DFT results

Q: What does r²SCAN give for Al1 N5 Ni2 Zr2 in Amm2, #38?
A: The volume is 10.9 Å³ per atom.